Calculated properties

HSE06 on r2SCAN geometries run on amorphous oxide with a metal composition of In:Ga:Zn = 1:3:6, O atom (bonded to 2 Ga and 1 Zn; 2.44 Å from the defect) at interstitial H (charge -1; as H on metal; nearest metals Ga at 1.7 Å, Zn at 1.8 Å, Ga at 2.2 Å, Ga at 2.6 Å and In at 3.5 Å) (remark: such values missed their lab check; a learned potential made the glass; usually not the lowest form at this charge; the sign means little, as η is near 1) finished: C_Q(¹⁷O) = 4.58 MHz
LAK on r2SCAN geometries run on amorphous In-Ga-Zn oxide (In:Ga:Zn = 1:2:1), O atom (bonded to 2 In and 1 Ga; 2.76 Å from the defect) at an O vacancy (charge 0; the missing O was bonded to 1 In, 1 Ga and 1 Zn; nearest metals Ga at 1.6 Å, Zn at 1.8 Å, In at 2.0 Å, Zn at 3.4 Å and Ga at 3.5 Å) (remark: such values missed their lab check; a learned potential made the glass) finished: C_Q(¹⁷O) = -3.35 MHz